First-principles data

According to DFT-r2SCAN, trigonal O6 Pt2 Sr1 (space group #162) has a density of states N(E) averaged over approximately E_F ± 0.4 eV of 0.762 states/eV per atom. At the SOGGA level, the Sb_Ge defect in orthorhombic Ga1 Ge1 La1 Zn2 (space group #67) (1 in every 6 substituted) shows a density of states N(E) averaged over approximately E_F ± 0.4 eV of 0.305 states/eV per atom. At the DFT-PBEsol level, the Se_P defect in tetragonal Mg1 P1 Pt5 (space group #123) (1 in every 4 substituted) shows a density of states N(E) averaged over approximately E_F ± 0.4 eV of 0.380 states/eV per atom. At the DFT-HSE06 level, the Ge_Si defect (10-fold site) in rhombohedral Au1 Co2 Si4 (space group #166) (1 in every 16 substituted) shows a density of states N(E) averaged over approximately E_F ± 0.4 eV of 0.305 states/eV per atom. At the M06-SX level, the Ta_Nb defect in hexagonal Nb3 S4 (space group #176) (1 in every 12 substituted) shows a density of states N(E) averaged over approximately E_F ± 0.4 eV of 0.235 states/eV per atom. According to DFT-HSE06, Al substituting for Ge (next to 1 Ge, 4 Si, 1 V and 4 W) in VW2Ge3Si3 (space group I4mm) (1 in 12) has a density of states N(E) averaged over approximately E_F ± 0.4 eV of 0.232 states/eV per atom. At the MS1 level, the Ag_Rh defect in rhombohedral La1 Rh1 Sn2 (space group #166) (1 in every 8 substituted) shows a density of states N(E) averaged over approximately E_F ± 0.4 eV of 0.478 states/eV per atom. According to r2SCAN+D3(BJ)-ATM+SOC, V substituting for Mo (next to 6 Mo and 2 Nb) in NbW3Mo8 (space group Cmmm) (4.17% V) (remark: doubtful) has a density of states N(E) averaged over approximately E_F ± 0.4 eV of 0.471 states/eV per atom.